Calculations on Nb2RuCo3 (R-3m, rhombohedral) with MACE-MPA-0 (machine-learned potential) yield a lowest zone-centre optic mode frequency (negative when imaginary) of 61.08 cm⁻¹.
Calculations on La2In2O4I3Br (I4mm, tetragonal) with MACE-MPA-0+D3(BJ) (machine-learned potential) yield a lowest zone-centre optic mode frequency (negative when imaginary) of -48.76 cm⁻¹.
Calculations on Si2H2Cl4 (P21/c, monoclinic) (at a pressure of 3 GPa) with r2SCAN+D3(BJ) yield a lowest zone-centre optic mode frequency (negative when imaginary) of 51.39 cm⁻¹.
Calculations on BaAgBr6 (R-3m, rhombohedral) with PET-MAD-S 1.6 (machine-learned potential) yield a lowest zone-centre optic mode frequency (negative when imaginary) of -52.70 cm⁻¹.
With PBEsol, we obtain for TiNb4 (C2/m, monoclinic) a lowest zone-centre optic mode frequency (negative when imaginary) of 93.11 cm⁻¹.
With PBEsol, we obtain for Hf2Pd3Au4 (C2/m, monoclinic) a lowest zone-centre optic mode frequency (negative when imaginary) of 64.92 cm⁻¹.
Calculations on Hf3Co4Al (R-3m, rhombohedral) with PET-OMat-S (machine-learned potential) yield a lowest zone-centre optic mode frequency (negative when imaginary) of 97.33 cm⁻¹.
With PBEsol, we obtain for Ta2In2C (R-3m) a lowest zone-centre optic mode frequency (negative when imaginary) of 55.92 cm⁻¹.
Calculations on Ti6CoPd (Pm-3) with PBEsol yield a lowest zone-centre optic mode frequency (negative when imaginary) of 114.3 cm⁻¹.
With PET-OMAD-S (machine-learned potential), we obtain for V2InN (R3m, rhombohedral) a lowest zone-centre optic mode frequency (negative when imaginary) of 94.03 cm⁻¹.
With LDA, we obtain for Al3S4 (Fd-3m, cubic) a lowest zone-centre optic mode frequency (negative when imaginary) of 125.7 cm⁻¹.
Calculations on Al2Si2O7 (Fd-3m, cubic) with PBEsol yield a lowest zone-centre optic mode frequency (negative when imaginary) of -186.1 cm⁻¹, a mean high-frequency relative permittivity of 3.591, a directionally averaged long-wavelength refractive index of 1.895 and a refractive index difference ne − no of 0.000. When Al2Si2O7 (high-pressure phase) is measured, the refractive index is 1.757 (at 589 nm, mean index, synthesised above about 100 kbar, possible OH content).